DFT results

r2SCAN predicts that Si substituting for W at the coincidence interface of tetragonal WSi2(110) with Si-terminated 3C-SiC(111) (interface supercell with 4:9 surface cells, twist 0.2°, SiC strain components -1.7% and -2.5%, 1 antisite atom per 0.71 nm²) (remark: not checked against measurements; an idealized interface, with no sites tried inside the SiC) has a fracture-surface segregation energy of an antisite atom in WSi2, from a bulk substitutional site to the WSi2 fracture surface, negative if bound of -4.86 eV.
r2SCAN gives B substituting for Si at the coincidence interface of tetragonal WSi2(110) with Ti-terminated TiN(111) (one solute atom per 0.71 nm², matched at 4:9 surface cells, rotated by 0.2°, TiN strained by 1.2% and 0.4%) (remark: not checked against measurements; an idealized interface, with no sites tried inside the TiN; the conductor would break within itself first) a fracture-surface segregation energy of a substitutional solute relative to bulk WSi2, solute on the WSi2 side (negative if bound) of -0.06 eV.